DFT results

pristine Al(111), surface Al atom (bonded to 6 Al, and to F of the adsorbate; 0.4 Å above the adsorbate-free surface's top heavy atom) beside reacted CF2 (split into CF (on Al) and F (on Al)), adsorbed at an areal density of 0.91/nm²; PBEsol ΔSCF on r2SCAN+rVV10 geometries (remark: its lab check passed, but had no case like this; other products may be lower); core-level Al 2p3/2 binding energy (from the Fermi level, calibrated to one measured line): 72.94 eV; core-level Al 2p3/2 binding-energy shift (relative to the substrate's own line): 0.29 eV
amorphous Al2O3 surface with OH at an areal density of 7.2 nm⁻², surface Al atom (bonded to 5 O, and to S of the adsorbate; 2.0 Å below the adsorbate-free surface's top heavy atom) beside intact adsorbed EtSH, adsorbed at an areal density of 0.90/nm²; PBEsol ΔSCF on r2SCAN+rVV10 geometries (remark: its lab check passed, but had no case like this; one small patch, and a learned potential made the glass; the surface is metastable, as it has a lower form; its calibration, in a metal, may not carry over); core-level Al 2p3/2 binding energy (from the vacuum level of the adsorbate-free surface, calibrated to one measured line): 79.53 eV
bare NiAl(110), surface Al atom (bonded to 6 Ni and Al, and to N of the adsorbate; 0.3 Å above the adsorbate-free surface's top heavy atom; one of 2 alike) beside intact adsorbed Sn(NMe2)4, coverage 1.08 per nm²; RPBE ΔSCF on r2SCAN+rVV10 geometries (remark: its lab check passed, but had no case like this; partly dissociated, with a bond stretched by over 18%; its calibration, in a metal, may not carry over); core-level Al 2p3/2 binding energy (from the Fermi level, calibrated to one measured line): 72.70 eV
α-cristobalite SiO2(101) surface with 4.9 single silanol groups per nm², Al atom (bonded to H and 2 C, and to O of the surface) of intact adsorbed AlHMe2, adsorbed at an areal density of 0.61/nm²; HSE06 ΔSCF on r2SCAN+rVV10 geometries (remark: its lab check passed, but had no case like this; its calibration, in a metal, may not carry over); core-level Al 2p3/2 binding energy (from the vacuum level of the adsorbate-free surface, calibrated to one measured line): 78.63 eV
clean RuAl(110) slab, surface Al atom (bonded to 6 Ru and Al, and to N and Si of the adsorbate; 0.2 Å above the adsorbate-free surface's top heavy atom) beside reacted SiH3(NEt2) (split into C4H11NSi (on Al and Ru) and 2 × H (on Ru)), adsorbed at an areal density of 1.00/nm²; RPBE ΔSCF on r2SCAN+rVV10 geometries (remark: its lab check passed, but had no case like this; its calibration, in a metal, may not carry over; other products may be lower); core-level Al 2p3/2 binding energy (from the Fermi level, calibrated to one measured line): 72.34 eV
AlN(0001) surface with three F atoms per four surface Al atoms, Al atom (in AlCl2; bonded to 2 Cl, and to 2 F of the surface) of reacted AlCl3 (split into AlCl2 (on Al and F) and Cl (on Al)), adsorbed at an areal density of 1.00/nm²; HSE06 ΔSCF on r2SCAN+rVV10 geometries (remark: its lab check passed, but had no case like this; the slab has an unscreened polarization field; the slab's own field lowers the top's lines by roughly 0.55 eV against the substrate's; its calibration, in a metal, may not carry over; other products may be lower); core-level Al 2p3/2 binding energy (from the vacuum level of the adsorbate-free surface, calibrated to one measured line): 82.59 eV
clean TiN(100) slab, Al atom (bonded to 3 Cl, and to N of the surface) of intact adsorbed AlCl3, adsorbed at an areal density of 0.86/nm²; PBEsol ΔSCF on r2SCAN+rVV10 geometries (remark: its lab check passed, but had no case like this; its calibration, in a metal, may not carry over); core-level Al 2p3/2 binding energy (from the Fermi level, calibrated to one measured line): 75.09 eV
gaseous aluminium tribromide (AlBr3), Al atom (bonded to 3 Br), isolated-molecule calculation; r2SCAN ΔSCF on r2SCAN+rVV10 geometries (remark: its lab check passed, but lacked some of these elements; its calibration, in a metal, may not carry over); core-level Al 2p3/2 binding energy (from the vacuum level, calibrated to one measured line): 82.27 eV